Calculated properties

IrSi (space group Pnma), interstitial Re / DFT (r2SCAN) / net Bader charge of rhenium -0.68 e / magnetic moment on the Re atom 0 Bohr magnetons / trace of the relaxation volume tensor 22.5 Å^3 / minimum Re-Si distance 2.31 Å / minimum Re-Ir distance 2.51 Å
RuAl (space group Pm3̄m), point defect Re_Ru / DFT (r2SCAN) / net Bader charge of rhenium -1.72 e / magnetic moment on the Re atom 0.9 Bohr magnetons / minimum Re-Al distance 2.66 Å / minimum Re-Ru distance 2.90 Å
single Re atom on unsupported 1H-phase MoSe₂ monolayer with one substitutional O at an upper-face Se site, adsorbed state for incidence from below / r²SCAN+rVV10 / Re Bader charge 0.49 e / atomic moment of rhenium by Hirshfeld analysis 0.40 Bohr magnetons / total magnetization 1 Bohr magnetons / shortest Re-Mo distance 2.21 Å / shortest Re-Se distance 2.35 Å
single interstitial Re atom in a-Cu₅₀Ta₅₀, seeded in the largest open-volume sites and relaxed, site-averaged / DFT (r2SCAN) (remark: a learned potential made the glass) / Bader charge of Re at rest -0.90 e / V_Bader(Re) at the energy minimum 19.3 Å^3 / local magnetic moment of Re in the relaxed position 0 Bohr magnetons / first-neighbour distance of the Re atom at its local energy minimum 2.51 Å